We ran r2SCAN+rVV10 on the (1 0 0) face of W2RuNi (I4/mmm, tetragonal) (3.8 Å thick layer) and found that its electron work function is 4.45 eV.
We ran hybrid DFT (HSE06) on Zn4S3Se (P63mc, hexagonal) and found that its calculated widest gap in the density of states around EF is 2.749 eV and its calculated highest occupied to lowest unoccupied eigenvalue gap is 2.749 eV.
When the (0 0 1) face of Sr2La2O5 (Cmce, orthorhombic) (13.6 Å thick layer) is calculated with hybrid DFT (HSE06), the E_vac − E_CBM is 1.06 eV.
We ran PBEsol+DMFT on the (001) surface of VNbO4 (I41/a) (5.1 Å film) and found that its maximum dynamically screened moment of a d shell in the paramagnetic state is 1.911 μ_B and its largest instantaneous d-shell magnetic moment is 2.118 μ_B.
When a sheet of NbMn2S6 (C2/m) (2 layers) is calculated with r2SCAN+D3(BJ), the avg. NN distance rNN is 2.347 Å, the distance between the outermost atomic planes is 8.749 Å and the mean interlayer spacing ⟨d⟩ is 5.782 Å.
We ran r2SCAN-L on a Si_Al center (site 1 of 3) in Sr2MgAu3Al4 (C222, orthorhombic) (1 in every 12 substituted) and found that its average DOS within approximately ±0.4 eV of the Fermi level is 0.468 states/eV per atom.
When the (11-20) face of HfInSe2 (R3m, rhombohedral) (3.6 Å thick layer) is calculated with MS0, the average DOS within approximately ±0.2 eV of the Fermi level is 0.397 states/eV per atom.
We ran DFT (r2SCAN) on a neutral Pd vacancy in Ti8Ru3Pd (P4/mmm) (48-atom cell) and found that its average DOS within approximately ±0.4 eV of the Fermi level is 0.920 states/eV per atom.